Calculated properties

(101) face of alpha-cristobalite SiO2 carrying 4.9 hydroxyls per square nanometre as single silanols, surface O atom (bonded to H and Si, and to Hf of the adsorbate; level with the adsorbate-free surface's top heavy atom) beside the adsorbed product of the step O-HfCl3* + AcOH → O-HfCl2(OAc)* + HCl (earlier: HfCl4 binds at O-H and loses Cl as HCl), coverage 0.61 per nm² | PBEsol ΔSCF on r²SCAN+rVV10 geometries (remark: its lab check passed, but had no case like this; the product may have lower forms) | O 1s BE (vs. E_vac of the adsorbate-free surface, one-point calibration to experiment): 539.41 eV | oxygen 1s core-electron binding energy shift (ΔCEBE) from the same level in the substrate: 1.47 eV
In-Ga-O in the amorphous phase (In:Ga at. ratio 3:1), 108 O atoms, defect-free, quenched sample 7 | LAK on r²SCAN geometries (remark: such values missed their lab check; a learned potential made the glass) | site-averaged absolute value of C_Q for ¹⁷O (all O sites): 3.30 MHz | mean absolute ¹⁷O C_Q of the 46 OM3 sites (M = metal): 4.40 MHz | mean absolute ¹⁷O C_Q of the 61 OM4 sites (M = metal): 2.48 MHz
dissociation of adsorbed CH3CH2OH into adsorbed CH3CHOH and H on Mo(110) with 1.7 preadsorbed ethylbenzene molecules per nm², 1.75 nm² cell, PhEt: ethylbenzene | optB88-vdW//rev-vdW-DF2 (remark: not checked against measurements; the search may have missed a lower arrangement of the layer) | reaction energy for separately adsorbed reactants and products: -0.34 eV
pristine (10-10)-oriented slab of wurtzite-phase ZnO, surface Zn atom (bonded to 3 O, and to F of the adsorbate; 1.0 Å below the adsorbate-free surface's top heavy atom; Zn-O 1.92 to 1.97 Å, Zn-adsorbate F 1.97 Å) beside the adsorbed product of the step WF5* → WF4* + F* (earlier: WF6 dissociates at its bond to F), coverage 0.75 per nm² | PBEsol ΔSCF on r²SCAN+rVV10 geometries (remark: its lab check passed, but had no case like this; the product may have lower forms) | zinc 2p3/2 core-electron binding energy shift (ΔCEBE) from the same level in the substrate: 0.75 eV